Computed values

When Cr3Si-type Nb3Rh is calculated with DFT (r2SCAN), the number of electrons in occupied 4d states per Nb atom is 4.2, the DOS-weighted average of E − EF over occupied Nb 4d states is -2.29 eV, the number of electrons in occupied 4d states per Rh atom is 8.1 and the DOS-weighted average of E − EF over occupied Rh 4d states is -3.26 eV.
We ran DFT (r2SCAN) on orthorhombic Sr2Al2O5 (space group Ima2, no. 46) and found that its number of electrons in occupied 3p states per Al atom is 0.7, its occupied Al 3p band center relative to the valence band maximum is -3.73 eV, its number of electrons in occupied 2p states per O atom is 5.3 and its occupied O 2p band center relative to the valence band maximum is -2.35 eV.
When triclinic C22H24N2O6 (space group P-1, no. 2) is calculated with r²SCAN+rVV10, the number of electrons in occupied 2p states per N atom is 3.4 and the occupied N 2p band center relative to the valence band maximum is -5.91 eV.
We ran DFT (r2SCAN) on tetragonal V2Co9Ni (space group P4/mmm, no. 123) and found that its number of electrons in occupied 3d states per V atom is 3.9, its DOS-weighted average of E − EF over occupied V 3d states is -2.83 eV, its number of electrons in occupied 3d states per Co atom is 7.8, its DOS-weighted average of E − EF over occupied Co 3d states is -2.66 eV, its number of electrons in occupied 3d states per Ni atom is 8.8 and its DOS-weighted average of E − EF over occupied Ni 3d states is -2.50 eV.
When tetragonal Mg5ZnSn (space group P4/mmm, no. 123) is calculated with DFT (r2SCAN), the number of electrons in occupied 3d states per Zn atom is 10, the DOS-weighted average of E − EF over occupied Zn 3d states is -7.66 eV, the number of electrons in occupied 5s states per Sn atom is 1.8, the DOS-weighted average of E − EF over occupied Sn 5s states is -7.77 eV, the number of electrons in occupied 5p states per Sn atom is 4.4 and the DOS-weighted average of E − EF over occupied Sn 5p states is -2.92 eV.
We ran DFT (r2SCAN) on tetragonal Pt9GaSn2 (space group P4/mmm, no. 123) and found that its number of electrons in occupied 5d states per Pt atom is 9.0, its DOS-weighted average of E − EF over occupied Pt 5d states is -3.45 eV, its number of electrons in occupied 4s states per Ga atom is 1.3, its DOS-weighted average of E − EF over occupied Ga 4s states is -6.91 eV, its number of electrons in occupied 4p states per Ga atom is 2.1 and its DOS-weighted average of E − EF over occupied Ga 4p states is -5.06 eV.
We ran r²SCAN+rVV10 on rhombohedral Tl(IO3)3 (space group R-3, no. 148) and found that its number of electrons in occupied 6s states per Tl atom is 0.7, its occupied Tl 6s band center relative to the valence band maximum is -5.48 eV, its number of electrons in occupied 6p states per Tl atom is 0.8, its occupied Tl 6p band center relative to the valence band maximum is -3.60 eV, its number of electrons in occupied 5p states per I atom is 2.2 and its occupied I 5p band center relative to the valence band maximum is -4.80 eV.
When orthorhombic ScHf2Pd4Si4 (space group Immm, no. 71) is calculated with DFT (r2SCAN), the number of electrons in occupied 3d states per Sc atom is 1.9, the DOS-weighted average of E − EF over occupied Sc 3d states is -1.96 eV, the number of electrons in occupied 5d states per Hf atom is 3.1, the DOS-weighted average of E − EF over occupied Hf 5d states is -2.96 eV, the number of electrons in occupied 4d states per Pd atom is 9.2 and the DOS-weighted average of E − EF over occupied Pd 4d states is -4.23 eV.
We ran r²SCAN+rVV10 on monoclinic Cs3HIBr (space group P21/m, no. 11) and found that its number of electrons in occupied 5p states per Cs atom is 6.0, its occupied Cs 5p band center relative to the valence band maximum is -8.39 eV, its number of electrons in occupied 1s states per H atom is 1.7, its occupied H 1s band center relative to the valence band maximum is -0.15 eV, its number of electrons in occupied 5p states per I atom is 5.7 and its occupied I 5p band center relative to the valence band maximum is -1.93 eV.
We ran r²SCAN+rVV10 on hexagonal ordered K0.5Na0.5S (space group P-62m, no. 189) and found that its number of electrons in occupied 3p states per K atom is 6.0, its occupied K 3p band center relative to the valence band maximum is -13.24 eV, its number of electrons in occupied 3p states per S atom is 4.8 and its occupied S 3p band center relative to the valence band maximum is -2.33 eV.
When rhombohedral YHf2Co9 (space group R-3m, no. 166) is calculated with DFT (r2SCAN), the number of electrons in occupied 4d states per Y atom is 2.4, the DOS-weighted average of E − EF over occupied Y 4d states is -2.83 eV, the number of electrons in occupied 5d states per Hf atom is 3.2, the DOS-weighted average of E − EF over occupied Hf 5d states is -2.78 eV, the number of electrons in occupied 3d states per Co atom is 7.8 and the DOS-weighted average of E − EF over occupied Co 3d states is -2.61 eV.
When Ba2InGa3 (space group Cm) is calculated with DFT (r2SCAN), the number of electrons in occupied 4s states per Ga atom is 1.3, the DOS-weighted average of E − EF over occupied Ga 4s states is -6.21 eV, the number of electrons in occupied 4p states per Ga atom is 2.5 and the DOS-weighted average of E − EF over occupied Ga 4p states is -2.45 eV.
We ran r²SCAN+rVV10 on trigonal RbKSn2Bi2 (space group P3m1, no. 156) and found that its number of electrons in occupied 5p states per Sn atom is 2.6, its occupied Sn 5p band center relative to the valence band maximum is -2.25 eV, its number of electrons in occupied 6s states per Bi atom is 1.7, its occupied Bi 6s band center relative to the valence band maximum is -11.01 eV, its number of electrons in occupied 6p states per Bi atom is 3.6 and its occupied Bi 6p band center relative to the valence band maximum is -2.45 eV.
When monoclinic Al2TiBr8 (space group C2/c, no. 15) is calculated with r²SCAN+U+rVV10, the number of electrons in occupied 3p states per Al atom is 1.6, the number of electrons in occupied 3d states per Ti atom is 2.6, the occupied Ti 3d band center relative to the valence band maximum is -1.00 eV, the number of electrons in occupied 4p states per Br atom is 5.4 and the occupied Br 4p band center relative to the valence band maximum is -3.26 eV.
We ran r²SCAN+rVV10 on monoclinic Ba4As2IBr (space group P2/m, no. 10) and found that its number of electrons in occupied 5p states per I atom is 5.7, its occupied I 5p band center relative to the valence band maximum is -3.73 eV, its number of electrons in occupied 4p states per Br atom is 5.8 and its occupied Br 4p band center relative to the valence band maximum is -4.03 eV.
When Pd3AuTe8 (space group C2/m) is calculated with r²SCAN+rVV10, the number of electrons in occupied 5p states per Te atom is 4.1 and the DOS-weighted average of E − EF over occupied Te 5p states is -3.48 eV.